First-principles data

- freestanding (011)-oriented monoclinic ZrO2 (P21/c) thin film with a thickness of 8 cation layers, 2 O per face in a 38 Å² surface unit cell, each replaced with 2 F: one-shot HSE06 on r²SCAN+rVV10 orbitals and geometries (remark: this method missed its lab check; the k-mesh can miss a band edge) ionization energy from the bulk VBM averaged over both surfaces 10.30 eV
- HfO2(-111) (monoclinic, hydroxylated, terminal OH 2.3/nm², bridging OH 2.3/nm²), band of the bend of OH bonded to two Hf (the 2nd highest in wavenumber of 5 such; one mode per cell) at the reacting site after the step O-H* + HfCl4 → O-HfCl3* + HCl, 1.3 nm² surface cell: rev-vdW-DF2 (remark: not checked against measurements; the product may have lower forms) infrared band strength per cell for out-of-plane polarisation 14 km/mol
- bare W(110) slab, MoCl5 adsorbed on a full inhibitor layer of 2,2,6,6-tetramethyl-3,5-heptanedione (enol) (bound by Hthd → C11H19O2* + ½ H2; 1.3 per nm²), surface cell area 1.48 nm²: r²SCAN+rVV10 (remark: not checked against measurements) non-dissociative adsorption energy (negative if bound) -3.31 eV
- dissociation of HfH3 into HfH2 and H in the gas phase: ωB97M-V//ωB97X-D3(BJ) (remark: not checked against measurements; spin-contaminated) D_0 3.14 eV
- Ti solute atom at the [001] symmetric tilt Σ5 (210) grain boundary in face-centred cubic Rh, areal solute density 1/0.81 nm⁻²: GGA-PBEsol (remark: only its sign in r2SCAN was checked against measurements) ΔW_sep per solute atom (Rice-Wang), solute at the most stable site of either fracture surface, negative for embrittlement -0.20 eV
- Zr4Al3 in P6/mmm, hexagonal, Cl substituting for Al in an off-center position: RPBE (remark: not checked against measurements; it's magnetic in only some functionals) relative formation energy of Cl (most stable site = 0) under extreme Zr-rich conditions, at which a native defect forms at no energy cost 0.00 eV, relative formation energy of Cl (most stable site = 0) under extreme Al-rich conditions, at which a native defect forms at no energy cost 1.15 eV, formation energy above that of the most favorable Cl site, for chemical potentials at the middle of their allowed range 0.00 eV
- alpha-alumina in R-3c, hydrogen-carbon pair (H_i–C_Al), charge +1, spin 1/2, about C1 symmetry, nucleus: O with 4 Al at 1.84 to 1.97 Å, 2.55 Å from the atom with the most spin: HSE06 hybrid DFT (remark: this charge is never the stable one) a_iso(¹⁷O) -8.61 MHz, ¹⁷O anisotropic HFCC A_aniso (A∥ = A_iso + 2A_aniso) -3.17 MHz, ¹⁷O NQCC 2.52 MHz, quadrupolar asymmetry parameter ηQ 0.57, ∫(ρ↑ − ρ↓) dV over the atom's Voronoi cell 0.020 electrons, s contribution to the site's PAW-sphere spin magnetisation 0.001 electrons
- rupture of the Ge–H bond in Ge(OH)3-H on reaction with F⁻ in aqueous medium, 1 M etchant, 3 more waters treated explicitly, associative channel, distinct from the lowest-lying path found: ωB97M-V/SMD//B3LYP-D4 (remark: this method missed its lab check; ωB97M-V's barriers for Ge and SiGe are far above those from measured etch rates) effective activation Gibbs energy at 25 °C (maximum rise above the lowest preceding minimum, reactants included) 160.3 kJ mol⁻¹
- gaseous WOF⁻, anion of: fluorooxotungsten: ωB97M-V//ωB97X-D3(BJ) (remark: a ground state's spin is unsure) ground-state spin multiplicity (2S + 1) 3
- Al/Ta co-substituted anatase TiO2 with 1 Al and 1 Ta on the Ti sublattice per 8 f.u., space group P-42m, lowest-energy configuration sampled, fully relaxed at zero pressure: r²SCAN+rVV10 (remark: not checked against measurements) average Ti bond length 1.945 angstrom, Ti effective coordination number 5.9, average Al bond length 1.906 angstrom, Al effective coordination number 6, average Ta bond length 1.972 angstrom, Ta effective coordination number 6
- diamond cubic silicon in Fd-3m, oxygen-fluorine pair (O_i–F_i), charge 0, spin 1/2, about Cs symmetry, nucleus: F with 1 Si at 1.63 Å, part of the defect, 2.4 Å from the atom with the most spin: PBEsol on HSE06 geometries (remark: this charge is never the stable one; in a test radical the isotropic part was over 25% off the all-electron value) ¹⁹F isotropic hfc constant 163 MHz, b(¹⁹F) in A∥ = a + 2b 26.5 MHz
- gas-phase reaction Nb2I10 → 2 NbI5: ωB97M(2)//PBE0-D3(BJ) (remark: not checked against measurements) 298 K dissociation enthalpy 86.0 kJ mol⁻¹
- Hf on Ru's site in amorphous Ru50Ta50, mean over sites: RPBE on r²SCAN geometries (remark: the same calculation in r2SCAN missed its lab check; a learned potential made the glass; only 2 sites gave a value; sites were chosen for an easy hop of the host's atom) difference in vacancy-mediated diffusion activation energy from Ru self-diffusion, taken as barrier difference less vacancy binding energy -0.67 eV
- gas-phase dissociative ionization e⁻ + acnac → CH3C(O)CHC(CH3)NCH2 + H⁺ + 2 e⁻, parent molecule: the neutral radical of the 4-methylamino-3-penten-2-onato ligand: r²SCAN-D4//ωB97X-D3(BJ) (remark: not checked against measurements) thermochemical threshold Eth(0 K) 15.69 eV
- the reaction Ta(N(CH3)2)2(NH3)* → Ta(N(CH3)2)2* + NH3* on N-terminated ε-TaN(10-11): rev-vdW-DF2 (remark: this method missed its lab check) barrier height from the adsorbed reactant to the transition state 0.74 eV
- reaction Zn(CH3)2(g) + Si2H6(g) → Zn(SiH3)(CH3)(g) + SiH3CH3(g): PBE0-D3(BJ)//ωB97X-D3(BJ) (remark: not checked against measurements) enthalpic barrier at 298 K from infinitely separated reactants along the singlet reaction path 139.0 kJ mol⁻¹
- hcp cobalt, manganese at a substitutional site (Mn_Co): GGA-PBEsol local magnetic moment on the solute atom -2.4 μB, change in total magnetic moment due to the defect -6.5 μB
- silicon carbide (SiC) in P63mc, (3,1) single Shockley-type stacking fault on (0001), 4H stacking, Zhdanov sequence taken in the direction of the Si face, stretched by 3% along the plane normal, with the work term for that stress held constant: LDA on r²SCAN geometries electron potential-energy step across the fault, towards the cation face -0.002 eV
- gas-phase ion-pair formation e⁻ + Ge(OH)(OiPr) → Ge(OiPr)⁺ + OH⁻ + e⁻: PBE0-D3(BJ)//ωB97X-D3(BJ) (remark: not checked against measurements) thermochemical threshold Eth(0 K) 9.14 eV
- dried amorphous SiO2 with 1.4 × 10¹⁴ free OH/cm² and strained, exposed surface Si, reaction [C6H5N]H* + HfCl4 → [C6H5N]HfCl3* + HCl at a full inhibitor layer of aniline (bound by aniline → C6H6N* + H*; 1.4 per nm²), supercell area 1.45 nm², p_gas = 10 Pa: transition-state theory on HSE06-D3(BJ)//r²SCAN+rVV10 (remark: not checked against measurements; from a constrained structure, not a true saddle; one patch of a glass that a learned potential made; the slab has a lower form; with estimated vibrations) lg(k/s⁻¹) for the reaction starting from the adsorbed state, 250 °C -2.5
- GaN in P63mc, ordered alloy with Sc on 1 of 2 Ga sites, wurtzite structure, neutral GaScN2 cell of symmetry P3m1, Sc fills whole (0001) planes, in tension along [0001], other stresses relaxed: RPBE (remark: not checked against measurements; earlier instabilities weren't tested) ideal tensile strength (ITS, first local maximum in true stress) 21.7 GPa, ε_eng at peak tensile stress 17.5 %, change in ideal tensile strength relative to the pure host -16.9 %
- CuAu-I ordered As2GaIn in P-4m2, H_i migration, an ordered alloy, path: the lowest for long-range travel along one line, charge +1: HSE06 hybrid DFT (remark: a rival form or path lies close; not checked against measurements) volume of migration, defined as +∂Em/∂p -9.0 Å³, slope of migration energy vs. tensile biaxial strain in the (001) plane 88 meV/%, lowest slope of migration energy versus tensile strain among orientations, uniaxial stress along [100] (tetragonal axes) 8 meV/%, max. dE_m/dε over orientations (uniaxial stress ∥ [100], tetragonal cell, tensile ε > 0) 78 meV/%
- bare Mo(110), bis(ethylcyclopentadienyl)ruthenium adsorbed on a full inhibitor layer of aniline (bound by aniline → C6H6N* + ½ H2; 2.6 per nm²), less one molecule per cell,, 1.54 nm² cell: transition-state theory on rev-vdW-DF2//r²SCAN+rVV10 (remark: not checked against measurements; with estimated vibrations) activation energy for molecular desorption from the Arrhenius equation at 250 °C 0.98 eV, log10 of the molecular desorption rate constant in s⁻¹ at 150 °C 6.7, log10 of the molecular desorption rate constant in s⁻¹ at 250 °C 9.0, log10 of the molecular desorption rate constant in s⁻¹ at 350 °C 10.5
- trinickel silicide (Ni3Si) in Pm-3m, O_i migration, p(H2O) = p(H2) = 1 bar, assuming a dilute solution and no compound formation: r²SCAN + harmonic transition-state theory (remark: not checked against measurements) log10 permeability in atoms/(m·s) at 100 °C -36.7, log10 permeability in atoms/(m·s) at 400 °C -11.2, log10 permeability in atoms/(m·s) at 800 °C 0.8